PBEsol gives hexagonal Cd₄Ga₂O₇ [P6₃/mmc] (in the Zn₄Ga₂O₇ lattice) a mean nearest-neighbour distance of 1.945 Å and an avg. NN distance at the Cd site (4 neighbors) of 2.015 Å.
PBE predicts that rhombohedral ordered Mg₀.₅Zn₀.₅O [R-3m] (+2.4% shear deformation between [11-20] and [1-100]) has a mean nearest-neighbour distance of 2.125 Å, a shortest center-to-vertex distance in the Mg coordination polyhedron of 2.108 Å and a largest Mg–ligand distance in the first coordination shell of 2.155 Å.